DFT results

## Al vacancy near the interface of a SiO2 layer on the polar faces of Al0.25Ga0.75N, in Al0.25Ga0.75N, 1.4 Å from interface 2 (Al0.25Ga0.75N (000-1), N face, against SiO2), 4 N neighbours
HSE06 results
remark: one site in one model; the defect moves or rebonds away from this site; includes a wider rearrangement of the stack; not converged with the cell's size; this method missed its lab check; includes rebonding
vertical trap level above E_V of Al0.25Ga0.75N, charge state +2 → +1: 2.77 eV
structural relaxation energy after vertical charging, q = +2 to q = +1: 1.52 eV
vertical trap level above E_V of Al0.25Ga0.75N, charge state +1 → +2: 0.23 eV
structural relaxation energy after vertical charging, q = +1 to q = +2: 1.02 eV
ΔQ (+2/+1): 28.1 amu^½ Å